DFT results

BaSnSe₂F (P4/nmm) / r2SCAN+rVV10 / DOS at the Fermi level 0.31 per eV per atom
CsY(SeO₄)₂ (P3̄) / DFT-r2SCAN / O 2p orbital occupancy per atom 4.9 / normalized first moment of the occupied O 2p projected density of states about the VBM -1.81 eV
K₂SrPuF₈ (I4̄m2) / DFT-r2SCAN / heat of formation -3.75 eV per atom
Sr2CuO2I2 (I4/mmm) / r2SCAN+U+rVV10 / magnitude of the Cu spin magnetic moment with spin-orbit coupling 0.58 μB
ordered CaTe₀.₈S₀.₂ (Immm) / DFT-HSE06 / calculated minimum direct band gap 2.47 eV / calculated band gap in the presence of spin-orbit coupling 2.00 eV / calculated smallest direct gap including spin–orbit coupling (SOC) 2.26 eV
MnAuTe₄ (P2/m) / r2SCAN+rVV10 / Mn 3d orbital occupancy per atom 5.4 / barycentre of the filled part of the Mn 3d band referenced to the Fermi energy -3.50 eV / Au 5d orbital occupancy per atom 9.5 / barycentre of the filled part of the Au 5d band referenced to the Fermi energy -5.07 eV / Te 5s orbital occupancy per atom 1.9 / barycentre of the filled part of the Te 5s band referenced to the Fermi energy -11.55 eV
NiCuH (P4/mmm) / DFT-r2SCAN / heat of formation 0.00 eV per atom
Zr₂GeAs (R3̄m) / DFT-r2SCAN / average Zr Bader charge 1.64 e / average Ge Bader charge -1.66 e / average As Bader charge -1.61 e
2H-LiNbSe₂ / DFT-r2SCAN / in-plane (ab) hole effective mass 0.64 m_0 / m*h,∥c 0.73 m_0
MgAu₃Al (Pmmm) / DFT-r2SCAN / cell volume per atom 18.1 Å3/atom
CaSn₅Te₆ (C2/m) / r2SCAN+rVV10 / dNN(Sn–Te) 3.16 Å / dNN(Ca–Te) 3.17 Å
PuPS₄ (P1̄) / r2SCAN+rVV10 / hole mass mh at 22 degrees from [111̄] 14 m_0 / hole mass mh at 2 degrees from [11̄1̄] 18 m_0 / hole mass mh at 5 degrees from [101] 21 m_0